{"compound": "Ag7Pd5Sr", "space_group": "Imm2", "method": "r2SCAN", "⟨q_Bader⟩(Sr) [e]": 1.46, "⟨q_Bader⟩(Pd) [e]": -0.31, "⟨q_Bader⟩(Ag) [e]": 0.01}
{"compound": "CaMgNi", "space_group": "P-62m", "method": "r2SCAN", "unscreened free-electron (Drude) plasma energy [eV]": 3.88, "lowest principal unscreened plasma frequency [eV]": 3.69, "ħω of the lowest plasmon [eV]": 10.61, "plasmonic figure of merit −ε′/ε″ at 633 nm": 0.60, "solar absorptance of an opaque sample [%]": 31, "fraction of daylight transmitted by a 10-nm-thick film [%]": 27}
{"compound": "SnSrZn", "space_group": "P63/mmc", "method": "r2SCAN", "remark": "metallic, and in good metals electrons carry most of the heat", "ratio of bulk modulus to shear modulus": 1.40, "compressional wave velocity [km/s]": 4.00, "v_t [km/s]": 2.42, "average speed of sound [km/s]": 2.67, "T_Debye [K]": 261, "amorphous limit of the lattice thermal conductivity [W/m·K]": 0.53}
{"compound": "Ba3MoO9Y2", "space_group": "P-3m1", "method": "r2SCAN", "hole effective mass m_h* in the (001) plane [m_0]": 1.6, "m_h* along c [m_0]": 7.4}
{"compound": "CuGaN2Ti4", "space_group": "P-6m2", "method": "r2SCAN", "R(450 nm) [%]": 52, "R(550 nm) [%]": 50, "R(633 nm) [%]": 50, "R(650 nm) [%]": 50}
{"compound": "BeS4Zn3", "space_group": "I-42m", "method": "r2SCAN", "ratio of bulk modulus to shear modulus": 1.96, "compressional wave velocity [km/s]": 6.04, "v_t [km/s]": 3.33, "average speed of sound [km/s]": 3.71, "T_Debye [K]": 420, "amorphous limit of the lattice thermal conductivity [W/m·K]": 1.0}
{"compound": "GaSc4Zn", "space_group": "P21/m", "method": "r2SCAN", "magnetization M [Bohr magnetons per atom]": 0.00}
{"compound": "Ca5Pd6Sr", "space_group": "Immm", "method": "r2SCAN", "DOS(E_F) [per eV per atom]": 0.35}